DFT results

process e⁻ + MnO(OH) → MnO⁻ + OH (DEA, gas phase); B2GP-PLYP-D3(BJ)//ωB97X-D3(BJ) (remark: not checked against measurements; spin-contaminated); thermodynamic threshold (T = 0 K) 2.31 eV
clean W(110), reaction Ru(PhEt)(Et-chd) → Ru(PhEt)* + Et-chd* (Ru(PhEt)(Et-chd) = (1-ethyl-1,4-cyclohexadiene)(ethylbenzene)ruthenium), 1.13 nm² cell; rev-vdW-DF2//r2SCAN+rVV10 (remark: r2SCAN+rVV10 missed its lab check on barriers; crowded by its periodic images; from a constrained structure, not a true saddle; the adsorbed molecule has a nearly broken bond); activation barrier from the adsorbed state 0.76 eV
one Xe atom on free-standing monolayer h-BN with a ten-atom hole (two fused rings) whose 8 rim atoms each carry one H, the relaxed defect's two sides differ, and one is called the upper, in its physisorption well on the upper side; r2SCAN+rVV10; total spin moment Ms 0.00 μB
monoclinic HfO2 (space group P21/c), vanadium (V, which isn't a vacancy) on Hf's site, net spin 1 μB at charge +2 and 0 μB at charge +1; HSE06 (remark: the same atoms are lower as another defect; such values missed their lab check); accepting-mode phonon energy ħΩ for charge state +2, along the +2/+1 configuration coordinate 27 meV; lattice relaxation energy in charge state +1, starting from the relaxed structure of charge state +2 1.28 eV; Huang–Rhys factor on the q = +1 potential energy surface, starting from the q = +2 structure 37; accepting-mode phonon energy ħΩ for charge state +1, along the +2/+1 configuration coordinate 30 meV; luminescence band width at 0 K for capture of an electron by the defect with charge +2 0.55 eV
gaseous Si(nPr)Cl2, name: dichloro(propyl)silicon; B2GP-PLYP-D3(BJ)//ωB97X-D3(BJ); EA_adiab 2.13 eV
ZnInGaO4 (space group R3m), Re on Ga's site, with the pure elements as reservoirs; HSE06 (remark: a hybrid suits this metal reservoir poorly; not checked against measurements); formation energy with the Fermi level at midgap 2.07 eV; equilibrium charge state for a mid-gap Fermi level 2 e; defect formation energy of the +4 charge state for EF at the valence band edge -2.59 eV; defect formation energy of the +3 charge state for EF at the valence band edge -2.04 eV; defect formation energy of the +2 charge state for EF at the valence band edge -0.97 eV; defect formation energy of the +1 charge state for EF at the valence band edge 1.40 eV
TaF5 precursor or reactant on an unpassivated cubic TaN (100) surface, distorted, coverage 0.65 per nm², intact; r2SCAN+rVV10 (remark: this method missed its lab check; distant slab atoms move, so it may depend on the cell's size; the thin slab distorts; counts from the monomer, though the vapour can be largely dimers; the surface is metastable, as it has a lower form); adsorption energy E_ads (negative = exothermic) -4.12 eV
aqueous [Ga(C2H4NO2)2(H2O)2]⁺, octahedral, singlet, ligand bound by 2 amine N and 2 carboxyl O; ligand, in any protonation state: glycinate; ωB97M-V/SMD//B3LYP-D4 with 12 explicit outer waters; total charge on the outer waters from IAO population analysis 0.27 e
gas-phase reaction [CaH2]2 → 2 CaH2; a collision-limit estimate on PBE0-D3(BJ) (remark: not checked against measurements); log10 k∞ (s⁻¹), upper bound, 200 °C -7.3; log10 k∞ (s⁻¹), upper bound, 300 °C -2.9; log10 k∞ (s⁻¹), upper bound, 400 °C 0.1
clean (10-10) surface of GaN, surface Ga atom (bonded to 3 N, and to Cl of the adsorbate; level with the adsorbate-free surface's top heavy atom) beside reacted MoO2Cl2 (split into ClMoO2 (on Ga and N) and Cl (on Ga)), coverage 1.01 per nm²; r2SCAN ΔSCF on r2SCAN+rVV10 geometries (remark: its lab check passed, but had no case like this; its calibration, in a metal, may not carry over; other products may be lower); Ga 2p3/2 binding energy (referenced to the vacuum level of the adsorbate-free surface, calibrated to one measured line) 1122.50 eV
gaseous CuCp(NMe3), name: (cyclopentadienyl)(trimethylamine)copper; ωB97M-V//ωB97X-D3(BJ) (remark: not checked against measurements; the ion is at best metastable; a dipole-bound anion wouldn't show in this basis); adiabatic EA (anion relaxes to weakly associated fragments) -0.60 eV
reaction AlCpI* → Al(Cp)* + I* on Al/Rh-terminated RhAl(110); harmonic transition-state theory on optB88-vdW//rev-vdW-DF2 (remark: the same calculation in rev-vdW-DF2 missed its lab check on barriers; the barrier may be far too high, as the path may not begin at the reactant's lowest pose); log10 of the forward rate constant in s⁻¹ at 200 °C 10.7; log10 of the forward rate constant in s⁻¹ at 300 °C 11.3; log10 of the forward rate constant in s⁻¹ at 400 °C 11.7; log10 of the reverse rate coefficient in s⁻¹ per surface site at 300 °C, for unit coverages of the reacting species 4.2
alpha-cristobalite SiO2 (101) surface, single silanol coverage 4.9 /nm², reaction O-SiHCl2* + NH3 → O-SiHCl(NH2)* + HCl (co-reactant's ligand exchange; following O-H* + SiHCl3 → O-SiHCl2* + HCl; the grafted Si is bonded to one O of the surface), 1.63 nm² cell; transition-state theory on RPBE//r2SCAN+rVV10 (remark: r2SCAN+rVV10 missed its lab check on barriers; the products lie above the transition state); log10 of the reaction rate per free site in s⁻¹ from the gas at 1 Torr and 100 °C -3.9; log10 of the reaction rate per free site in s⁻¹ from the gas at 1 Torr and 200 °C -2.9; log10 of the reaction rate per free site in s⁻¹ from the gas at 1 Torr and 300 °C -2.3; log10 of the reaction rate per free site in s⁻¹ from the gas at 1 Torr and 400 °C -1.8
Cl-terminated Si(100)-(2×1) (one Cl per dimer atom), C atom (in CH2O2; bonded to H and 2 O, and to Si of the surface) of reacted HCOOH (inserted into a surface Si-Si bond), coverage 0.85 per nm²; r2SCAN ΔSCF on r2SCAN+rVV10 geometries (remark: not checked against measurements; other products may be lower); C 1s XPS peak shift on the binding-energy scale (zero at C bonded to H and 2 O in gas-phase HCOOH) -3.25 eV; initial-state part of the C 1s shift (relative to C bonded to H and 2 O in gaseous HCOOH) 0.06 eV; final-state (screening) part of the C 1s shift (relative to C bonded to H and 2 O in gaseous HCOOH) -3.31 eV
clean (100) surface of TiN, C atom (bonded to 2 H, C and Ga, and to Ti of the surface; one of 2 alike) of intact adsorbed GaEt3, coverage 0.86 per nm²; r2SCAN on r2SCAN+rVV10 geometries; ground-state Bader charge of C -0.39 e; highest minus lowest initial-state C 1s core-level shift (CLS) among like atoms 0.08 eV
Ir(111) with 1.0 F per nm² on its terrace, etch step *IrF2 + *F → IrF3(g) (the Ir is an adatom, and takes F from the terrace), 1.02 nm² cell; r2SCAN+rVV10 (remark: the saddle may be that of another motion); Bader atomic charge of the reacting fluorine atom in the transition-state structure -0.59 e
complex of one oxygen vacancy and 2 fluorine atoms near the a-HfO2/a-In3GaZn2O8 interface, 0.1 Å into the amorphous HfO2 from interface 1; r²SCAN (remark: one site in one model; a lower structure may be missing; not checked against measurements); passivation energy gain relative to 2 free F atoms (positive = bound), for the Fermi level at EV in a-In3GaZn2O8 6.69 eV; energy required to remove 2 F as free atoms, with EF at the mid-gap of amorphous In3GaZn2O8 7.87 eV; Eb relative to 2 free F atoms (positive if bound), EF at the CBM of a-In3GaZn2O8 9.06 eV
cubic yttrium sesquioxide, manganese substitutional on yttrium, in its lowest form at each charge; r²SCAN (remark: not checked against measurements); V_rel (q = 0) -11.1 Å^3
decomposition of adsorbed CH2C(C)CHC to adsorbed CH2CCHC and adsorbed atomic carbon on the Ru(0001) surface; harmonic transition-state theory on rev-vdW-DF2 (remark: this method missed its lab check on barriers); log10 of the forward rate constant in s⁻¹ at 200 °C -1.7; log10 of the forward rate constant in s⁻¹ at 300 °C 0.9; log10 of the forward rate constant in s⁻¹ at 400 °C 2.8; log10 of the reverse rate coefficient in s⁻¹ per surface site at 300 °C, for unit coverages of the reacting species 1.5
pristine Ru(0001) compared with an amorphous Si3N4 surface carrying 4.3 NH2 and 4.3 NH groups per nm², initial uptake of tetrakis(dimethylamido)titanium after the inhibitor acetylacetone (enol) (100 Pa; a layer with a one-molecule gap in each cell wherever it stays), precursor at 10 Pa; transition-state theory on optB88-vdW//r2SCAN+rVV10 (no better than guessing on published processes) (remark: r2SCAN+rVV10 missed its lab check on sticking probabilities; first steps on ideal surfaces, not a film's selectivity; one patch of a glass that a learned potential made; the slab has a lower form; this approach missed its lab check on selectivity; uptake on Ru(0001) may be too high); log10 of the uptake selectivity for Ru(0001) over Si3N4 (ratio of rates) at 150 °C 30.2; log10 of the uptake selectivity for Ru(0001) over Si3N4 (ratio of rates) at 250 °C 25.9; log10 of the uptake selectivity for Ru(0001) over Si3N4 (ratio of rates) at 350 °C 21.9
4H-carborundum (space group P6_3mc), (v_{Si}–H_{i}) defect complex, 4H polytype, charge -3, Cs symmetry, local vibrational mode: the 2nd highest of 3 found about its light atoms, a bend or wag of H across its bond to C; HSE06 at r2SCAN's lattice (remark: further local modes may be missing); ν_harm 1040 cm⁻¹
gas-phase reaction BiH2(NMe2) → BiH2 + NMe2; a collision-limit estimate on ωB97M(2)//PBE0-D3(BJ) (remark: not checked against measurements); log10 k∞ (s⁻¹), upper bound, 200 °C -0.5; log10 k∞ (s⁻¹), upper bound, 300 °C 2.8; log10 k∞ (s⁻¹), upper bound, 400 °C 5.0
In-Ga-Zn oxide (amorphous, 4:2:3 metal atomic ratio), O atom (bonded to 1 In, 1 Ga and 2 Zn; 3.87 Å from the defect) at interstitial H (charge +1; as a hydroxyl; nearest metals Zn at 2.5 Å, Zn at 2.5 Å, In at 2.5 Å, Ga at 2.8 Å and Ga at 2.8 Å); HSE06 on r2SCAN geometries (remark: such values missed their lab check; a learned potential made the glass); ¹⁷O C_Q 1.55 MHz
aqueous V-O scission with H3PO4 as the etching species (VO(OH)2-OVO(OH)2 cluster for V2O5), 3 further explicit waters, etchant at 1 mol/L, an alternative to the lowest path found, a path on which the metal first binds the new group; r2SCAN-D4/SMD//B3LYP-D4 (remark: this method missed its lab check; the metal has fewer neighbors than in many solids, so may react far more easily than its film; the metal may hold too few waters; ωB97M-V's barriers on metals are below measured ones; forms with a further bridge, which can be much lower, were left out); ΔG‡ at 25 °C (maximum rise in G from the reactants or any prior minimum) 53.5 kJ/mol